Calculated properties

Calculations on thermal ALD of MoSi2 on Si-terminated hexagonal MoSi2(10-11) from Mo(N(CH3)2)4, then SiH3N(CH3)2 (doses: 10 Pa for 2 s then 100 Pa for 10 s, with 5 s purges) with a mean-field microkinetic model on optB88-vdW//rev-vdW-DF2 (worse than guessing on published processes) (remark: this model missed its lab check; growth from the precursor alone may be false; the model has no sink for the precursor's carbon, so any that stays limits growth; saturation is unsure, as dense layers rebuild the surface; unlimited, CVD-like growth from an endless supply of gas, off the film's composition, with solid MoC favoured) yield a net number of Mo atoms deposited per unit area per cycle at 100 °C of 10 atoms/nm² and a net number of Si atoms deposited per unit area per cycle at 100 °C of 6.9 atoms/nm². With a mean-field microkinetic model on optB88-vdW//rev-vdW-DF2 (worse than guessing on published processes), we obtain for MoF6→H2→NH3 thermal ALD of Mo2N on Mo/N-terminated β-Mo2N (001) (doses: 10 Pa for 2 s then 100 Pa for 10 s then 100 Pa for 10 s, with 5 s purges) (remark: this model missed its lab check; the model lacks some of a nitride's states, so a lack of growth may be false; saturation is unsure, as dense layers rebuild the surface; no growth of Mo2N; that may be false, as this functional puts deposition too far uphill) a net number of Mo atoms deposited per unit area per cycle at 100 °C of 0.00 atoms/nm², a net number of N atoms deposited per unit area per cycle at 100 °C of 0.00 atoms/nm², a net number of Mo atoms deposited per unit area per cycle at 200 °C of 0.00 atoms/nm², a net number of N atoms deposited per unit area per cycle at 200 °C of 0.00 atoms/nm², a net number of Mo atoms deposited per unit area per cycle at 300 °C of 0.00 atoms/nm² and a net number of N atoms deposited per unit area per cycle at 300 °C of 0.00 atoms/nm².